| Crystal | Symmetry | Case | Theory | Remark | Result |
|---|---|---|---|---|---|
| α-cristobalite SiO2(101) with 4.9 single silanols per nm² | - | band of the rock of CH3 bonded to Si (the higher in wavenumber of 2 such; 4 modes per cell) at the reacting site after the step O-H* + SiMe3(NC4H8) → O-SiMe2(NC4H8)* + CH4, 1.6 nm² cell | rev-vdW-DF2 | such values missed their lab check in r2SCAN+rVV10; the product may have lower forms | harmonic vibrational frequency (intensity-weighted average) 828 1/cm |
| HfO2 | Pca21 | vacancy of O next to interstitial H, charge -1, at a 4-fold site of O, C1 symmetry, local vibrational mode: the highest of 3 | PBEsol at r2SCAN's lattice | - | harmonic vibrational wavenumber 1642 1/cm |
| Si(100)-(2×1), with one OH and one H on each dimer, and every OH on the same side of the row | - | band of the Si-O stretch of OH bonded to Si (one mode per cell) at the reacting site after the step O-H* + O-MoO2Cl* → (O)2MoO2* + HCl (earlier: MoO2Cl2 binds at O-H and loses Cl as HCl), 1.2 nm² cell | r2SCAN+rVV10 | the product may have lower forms | ω_harm 802 1/cm; harmonic frequency with H replaced by D 814 1/cm |
| OH-terminated amorphous InGaZnO4 (6.9 OH nm⁻²) | - | band of the bend of OH bonded to Ga and In (the lower in wavenumber of 2 such; one mode per cell) at the reacting site after the step O-H* + O-Si(SiCl3)Cl2* → (O)2Si(SiCl3)Cl* + HCl (earlier: Si2Cl6 binds at O-H and loses Cl as HCl; SiCl3 = trichlorosilyl), slab model with a cell area of 1.2 nm² | rev-vdW-DF2 | such values missed their lab check in r2SCAN+rVV10; one small patch, and a learned potential made the glass; the product may have lower forms; less sure, as it couples to atoms that were held | ω_harm 473 1/cm |